Simulation summary

## PbFeMn2 (P4/mmm, No. 123)
DFT (LDA) results
DOS within ~0.2 eV of EF: 1.157 states/eV per atom
avg. Fermi velocity vF: 1.720 10⁵ m/s
electron spin polarization in an energy window around EF: -7.62 %
maximum local spin moment: 2.424 μB

## Cd2Hg2SeS2Te (Pm), +2% uniaxial strain along [010]
Stillinger-Weber (force field) results
remark: without LO-TO splitting
maximum zone-center phonon frequency (no LO-TO splitting): 353 1/cm

## Ir7Ta (Fm-3m, No. 225)
DFT (r2SCAN) results
density: 21.82 g/cc
mean nearest-neighbour distance: 2.738 Å
unit-cell parameter a: 7.745 Å
average distance from the Ta site to its 12 nearest neighbors: 2.738 Å

## ZnInZr6 (Pm-3, No. 200)
DFT (PBEsol) results
DOS within ~0.2 eV of EF: 0.648 states/eV per atom
G_VRH: 59.91 GPa
polycrystalline Young's modulus (Hill): 151.4 GPa
elastic stiffness coefficient c11: 215.5 GPa
elastic stiffness coefficient c12: 52.29 GPa
elastic stiffness coefficient c44: 48.63 GPa

## Sn2ZnMgAs4 (I-4, No. 82)
PET-OMat-S (machine-learned potential) results
formation energy per atom: -0.24 eV/atom

## Co4Mn3Ge (I4/mmm, No. 139), (100)-plane biaxial strain: +1.6%
DFT (r2SCAN) results
magnetic moment per atom: 1.64 μ_B/atom

## ScHf2N (Cmmm)
SOGGA11 results
DOS within ~0.2 eV of EF: 0.722 states/eV per atom
avg. Fermi velocity vF: 3.322 10⁵ m/s
Drude plasma energy ħω_p averaged over directions: 3.804 eV
direction-averaged resistivity scaling figure of merit (ρ0λ): 13.11 10⁻¹⁶ Ω m²

## HInS2 (R3m)
DSH results
calculated bandgap energy: 3.75 eV

## CuLa2Mg3 (Pmm2, No. 25)
DFT (r2SCAN) results
average volume per atom: 26.2 Å³/atom

## Cs2AuCl (Cmcm)
PET-MAD-S 1.6 (machine-learned potential) results
remark: without LO-TO splitting
maximum zone-center phonon frequency (no LO-TO splitting): 133 1/cm

## SrAlInSnO6 (R3)
DFT (r2SCAN) results
average volume per atom: 12.2 Å³/atom

## Ag3CuGe2Se2Te4 (P1, No. 1)
PET-OMat-S (machine-learned potential) results
bulk modulus K: 43 GPa

## HgNa2SiS4 (I-42m, No. 121), -4.5% strain along [110], no Poisson relaxation
DFT (PBEsol) results
remark: without LO-TO splitting
maximum zone-center phonon frequency (no LO-TO splitting): 550 1/cm

## BeCd2Zn2Te5 (Imm2)
DFT (r2SCAN) results
remark: without LO-TO splitting
maximum zone-center phonon frequency (no LO-TO splitting): 435 1/cm

## Ti4Sc2O11 (C2/m, No. 12)
hybrid DFT (HSE06) results
remark: without LO-TO splitting
maximum zone-center phonon frequency (no LO-TO splitting): 965 1/cm

## Zn2RuY2 (I4/mmm, No. 139)
optB88-vdW results
remark: doubtful
DOS within ~0.2 eV of EF: 0.395 states/eV per atom